DFT results

HSE06 predicts that vacant O site in a stack of (010)-oriented monoclinic ZrO₂ between TiN(001) contacts with 5.5×10¹⁴ more O atoms per cm² (in m-ZrO₂, 9.7 Å from the outermost atomic plane of the electrode at interface 1, coordinated by 4 Zr, 9.2×10¹³ cm⁻²) (remark: one site in one model; another charge is nearly as low) has a charge state at the electrode's Fermi level of 1 e, a number of Bader electrons that the electrode gains from the defect of 0.38 and a shortest distance across the vacancy, Zr-Zr of 3.60 Å.

r2SCAN gives an O vacancy in a stack of amorphous Ta2O5 between TiN(001) electrodes with 5.2 more O per nm² (10.5 Å from the electrode's outer plane at interface 1, in the amorphous Ta2O5, at a site bonded to 2 Ta, 8.6×10¹³ per cm²) (remark: one site in one model) a charge state at the electrode's Fermi level of 2 e, a number of Bader electrons that the electrode gains from the defect of 0.59 and a shortest distance across the vacancy, Ta-Ta of 3.51 Å.

HSE06 gives oxygen vacancy in TiN(001)/a-HfO₂/TiN(001) stack with 5.2 extra O atoms per nm² (site in the amorphous HfO₂ film with 3 Hf bonds, 5.6 Å from the electrode's outermost plane at interface 2, 8.6×10¹³ cm⁻²) (remark: one site in one model; the defect moves or rebonds away from this site; includes another atom's leaving its site) a charge state at the electrode's Fermi level of 2 e, a number of Bader electrons that the electrode gains from the defect of 0.65 and a shortest distance across the vacancy, Hf-Hf of 3.33 Å.

HSE06 predicts that C on O's site in a stack of amorphous SiO₂ between Mo(110) electrodes with 1.8 more O per nm² (site in the amorphous SiO₂ film with 2 Si bonds, 9.0 Å from the electrode's outermost plane at interface 1, 8.9×10¹³ cm⁻²) (remark: one site in one model) has a charge state at the electrode's Fermi level of 0.00 e, a number of Bader electrons that the electrode gains from the defect of -0.03, a length of the C atom's shortest bond, to Si of 1.79 Å and a Bader charge of the C atom of -1.51 e.

LAK gives F on O's site in a stack of monoclinic HfO2(010) between W(110) electrodes with 5.6 more O per nm² (9.9 Å from the electrode's outer plane at interface 1, in the monoclinic HfO2, at a site bonded to 3 Hf, 9.4×10¹³ per cm²) (remark: one site in one model) a charge state at the electrode's Fermi level of 1 e, a number of Bader electrons that the electrode gains from the defect of 0.41 and a Bader charge of the F atom of -0.82 e.

LAK predicts that interstitial H in a stack of orthorhombic Hf0.5Zr0.5O2 between TiN(111) electrodes with 5.6 more O per nm² (8.1 Å from the electrode's outer plane at interface 1, in the orthorhombic Hf0.5Zr0.5O2, 6.3×10¹³ per cm²) (remark: one site in one model; the oxide holds a little charge at the Fermi level) has a charge state at the electrode's Fermi level of -1 e.

HSE06 predicts that La incorporated in place of Hf in a stack of (010)-oriented monoclinic HfO₂ between (110)-oriented molybdenum electrodes with 5.6 additional O per nm² (in m-HfO₂, 10.6 Å from the outermost atomic plane of the electrode at interface 2, coordinated by 7 O, 9.4×10¹³ cm⁻²) (remark: one site in one model) has a charge state at the electrode's Fermi level of -1 e, a number of Bader electrons that the electrode gains from the defect of -0.40, a length of the La atom's shortest bond, to O of 2.23 Å and a Bader charge of the La atom of 2.18 e.

HSE06 gives an O vacancy in a stack of orthorhombic Hf0.5Zr0.5O2 between W(001) electrodes with 6.0 more O per nm² (in o-Hf₀.₅Zr₀.₅O₂, 6.5 Å from the electrode surface plane at interface 2, 1 Hf + 2 Zr site coordination, areal density 7.5×10¹³ cm⁻²) (remark: one site in one model) a charge state at the electrode's Fermi level of 2 e, a number of Bader electrons that the electrode gains from the defect of 0.83 and a shortest distance across the vacancy, Hf-Zr of 3.78 Å.

r2SCAN predicts that N on O's site in a stack of amorphous Al₂O₃ between W(110) electrodes with 6.2 more O per nm² (site in the amorphous Al₂O₃ film with 3 Al bonds, 8.8 Å from the electrode's outermost plane at interface 1, 8.8×10¹³ cm⁻²) (remark: one site in one model; includes another atom's leaving its site) has a charge state at the electrode's Fermi level of -1 e and a length of the N atom's shortest bond, to Al of 1.84 Å.

r2SCAN predicts that N on O's site in a stack of amorphous Al2O3 between Mo(110) electrodes with 6.2 more O per nm² (9.0 Å from the electrode's outer plane at interface 1, in the amorphous Al2O3, at a site bonded to 3 Al, 8.9×10¹³ per cm²) (remark: one site in one model) has a charge state at the electrode's Fermi level of -1 e, a number of Bader electrons that the electrode gains from the defect of -0.45, a Bader charge of the N atom of -2.41 e and a length of the N atom's shortest bond, to Al of 1.74 Å.

HSE06 gives N_O in a stack of (001)-oriented m-HfO₂ between (001)-oriented Ti₃AlC electrodes (in m-HfO₂, 4.6 Å from the outermost atomic plane of the electrode at interface 1, coordinated by 3 Hf, 7.5×10¹³ cm⁻²) (remark: one site in one model; run without spin) a charge state at the electrode's Fermi level of -1 e, a number of Bader electrons that the electrode gains from the defect of -0.24, a length of the N atom's shortest bond, to Hf of 2.07 Å and a Bader charge of the N atom of -1.80 e.